## B2 ScCu
r2SCAN+rVV10 results
bandwidth of hyperbolic dispersion: 0.00 eV
chroma: 16
color coordinate L*: 68
redness (a*): 6
b* component in CIE L*a*b* color space: 15
minimum plasma energy over polarizations: 5.60 eV

## palladium selenide (Pd5Se4) in P2_1/c
r2SCAN meta-GGA results
bandwidth of hyperbolic dispersion: 0.00 eV
chroma: 8
color coordinate L*: 80
redness (a*): 1
b* component in CIE L*a*b* color space: 8
minimum plasma energy over polarizations: 2.53 eV

## iron cobalt silicide (Fe6CoSi) in P4/mmm
r2SCAN meta-GGA results
bandwidth of hyperbolic dispersion: 0.00 eV
chroma: 3
color coordinate L*: 80
redness (a*): -2
b* component in CIE L*a*b* color space: 3
minimum plasma energy over polarizations: 4.97 eV

## intermetallic CaPdPb in P-62m
r2SCAN meta-GGA results
bandwidth of hyperbolic dispersion: 0.00 eV
chroma: 11
color coordinate L*: 82
redness (a*): -6
b* component in CIE L*a*b* color space: 9
minimum plasma energy over polarizations: 3.35 eV

## Co6Si2B in P-62m
r2SCAN meta-GGA results
bandwidth of hyperbolic dispersion: 0.00 eV
chroma: 4
color coordinate L*: 76.3
redness (a*): 1
b* component in CIE L*a*b* color space: 4
minimum plasma energy over polarizations: 0.75 eV

## protactinium antimonide (PaSb2) in P4/nmm
r2SCAN+rVV10 results
bandwidth of hyperbolic dispersion: 0.07 eV
chroma: 6
color coordinate L*: 79
redness (a*): -3
b* component in CIE L*a*b* color space: 5
minimum plasma energy over polarizations: 1.09 eV

## Sc11Ru4 in Fm-3m
r2SCAN meta-GGA results
bandwidth of hyperbolic dispersion: 0.00 eV
chroma: 1
color coordinate L*: 76.7
redness (a*): -1
b* component in CIE L*a*b* color space: -1
minimum plasma energy over polarizations: 1.64 eV

## intermetallic La2Al3Sn in Pmm2
r2SCAN meta-GGA results
bandwidth of hyperbolic dispersion: 0.00 eV
chroma: 3
color coordinate L*: 73.4
redness (a*): 3
b* component in CIE L*a*b* color space: -1
minimum plasma energy over polarizations: 2.93 eV

## holmium nickel silicide (HoNi2Si3) in I4/mmm
r2SCAN meta-GGA results
bandwidth of hyperbolic dispersion: 0.00 eV
chroma: 7
color coordinate L*: 71
redness (a*): 7
b* component in CIE L*a*b* color space: -1
minimum plasma energy over polarizations: 2.64 eV

## La3SCl3 in I4132
r2SCAN meta-GGA results
bandwidth of hyperbolic dispersion: 0.00 eV
chroma: 19
color coordinate L*: 67
redness (a*): 14
b* component in CIE L*a*b* color space: 12.2
minimum plasma energy over polarizations: 1.24 eV

## promethium mercury sulfide (Pm4HgS2) in R-3m
r2SCAN+rVV10 results
bandwidth of hyperbolic dispersion: 0.00 eV
chroma: 9
color coordinate L*: 73
redness (a*): 2
b* component in CIE L*a*b* color space: 9
minimum plasma energy over polarizations: 1.99 eV

## cesium palladium antimonide (CsPd2Sb) in P6_3/mmc
r2SCAN+rVV10 results
bandwidth of hyperbolic dispersion: 1.33 eV
chroma: 6
color coordinate L*: 71
redness (a*): -2
b* component in CIE L*a*b* color space: 6
minimum plasma energy over polarizations: 0.42 eV

## intermetallic KPd2Pb2 in C2/m
r2SCAN meta-GGA results
bandwidth of hyperbolic dispersion: 0.00 eV
chroma: 2
color coordinate L*: 76
redness (a*): 2
b* component in CIE L*a*b* color space: -1
minimum plasma energy over polarizations: 3.41 eV

## Sc5SbTe4 in I4/m
r2SCAN meta-GGA results
bandwidth of hyperbolic dispersion: 0.00 eV
chroma: 8
color coordinate L*: 57
redness (a*): 2
b* component in CIE L*a*b* color space: -7
minimum plasma energy over polarizations: 4.41 eV

## yttrium aluminum telluride (Y5AlTe4) in I4/m
r2SCAN+rVV10 results
bandwidth of hyperbolic dispersion: 0.00 eV
chroma: 6
color coordinate L*: 65
redness (a*): -2
b* component in CIE L*a*b* color space: 6
minimum plasma energy over polarizations: 3.25 eV

## D022 TiAl3
r2SCAN meta-GGA results
bandwidth of hyperbolic dispersion: 0.00 eV
chroma: 6
color coordinate L*: 79
redness (a*): -5
b* component in CIE L*a*b* color space: 2
minimum plasma energy over polarizations: 4.15 eV

## titanium silicide (Ti3Si2) in P4/mbm
r2SCAN meta-GGA results
bandwidth of hyperbolic dispersion: 0.00 eV
chroma: 3
color coordinate L*: 75
redness (a*): 3
b* component in CIE L*a*b* color space: 1
minimum plasma energy over polarizations: 2.94 eV

## Pd6Te in R-3m
r2SCAN meta-GGA results
bandwidth of hyperbolic dispersion: 0.00 eV
chroma: 4.4
color coordinate L*: 81
redness (a*): 2
b* component in CIE L*a*b* color space: 4
minimum plasma energy over polarizations: 3.91 eV

## intermetallic ZrMoAl in Cmcm
r2SCAN meta-GGA results
bandwidth of hyperbolic dispersion: 0.00 eV
chroma: 4
color coordinate L*: 81
redness (a*): 2
b* component in CIE L*a*b* color space: 4
minimum plasma energy over polarizations: 3.19 eV

## intermetallic BaPtGaSn2 in I4mm
r2SCAN meta-GGA results
bandwidth of hyperbolic dispersion: 0.00 eV
chroma: 2
color coordinate L*: 75.9
redness (a*): 2
b* component in CIE L*a*b* color space: -1
minimum plasma energy over polarizations: 3.73 eV

## CaNiGe2 in Cmcm
r2SCAN meta-GGA results
bandwidth of hyperbolic dispersion: 0.00 eV
chroma: 6
color coordinate L*: 70
redness (a*): 5
b* component in CIE L*a*b* color space: 4
minimum plasma energy over polarizations: 3.98 eV

## α-ThNi2P2
r2SCAN meta-GGA results
bandwidth of hyperbolic dispersion: 0.00 eV
chroma: 2
color coordinate L*: 71.6
redness (a*): -1
b* component in CIE L*a*b* color space: -2
minimum plasma energy over polarizations: 2.31 eV

## HgGeSe in Cmme
r2SCAN+rVV10 results
bandwidth of hyperbolic dispersion: 0.14 eV
chroma: 3
color coordinate L*: 81.5
redness (a*): -1
b* component in CIE L*a*b* color space: -2
minimum plasma energy over polarizations: 3.66 eV

## Ho5TeS4 in R-3m
r2SCAN+rVV10 results
bandwidth of hyperbolic dispersion: 0.00 eV
chroma: 39
color coordinate L*: 82
redness (a*): 3
b* component in CIE L*a*b* color space: 38.7
minimum plasma energy over polarizations: 2.73 eV